PBE+D3 gives the (11-20) surface of CsBrF6 (space group R-3) (4.0 Å film) a conduction band minimum below the vacuum level of 4.36 eV.
LDA predicts that GeSi2N4(100) surface (space group P21/m) (13.5 Å film) has a conduction band minimum below the vacuum level of 6.37 eV.
r2SCAN gives the (110) surface of zinc-blende GaN (space group F-43m) (8.1 Å film) a conduction band minimum below the vacuum level of 4.01 eV. Experiment gives GaN (P63mc) an electron affinity of 4.1 eV (n-type).
PBE gives Nb2AsP(010) surface (space group Imm2) (3.4 Å film) a conduction band minimum below the vacuum level of 4.79 eV.
PBE predicts that the (110) surface of BiTaO4 (space group I41/amd) (5.3 Å film) has a conduction band minimum below the vacuum level of 4.21 eV.
LDA gives ScAlN2(010) surface (space group Pna21) (13.7 Å film) a conduction band minimum below the vacuum level of 2.02 eV.
PBEsol gives the (100) surface of copper antimony disulfide (CuSbS2) (space group Pnma) (9.0 Å film) a conduction band minimum below the vacuum level of 4.82 eV. In experiments on CuSbS2 (Pnma), the electron affinity is 3.43 eV (XPS).
PBEsol gives hexagonal sodium bismuthide(0001) surface (space group P63/mmc) (19.3 Å film) a conduction band minimum below the vacuum level of 2.81 eV.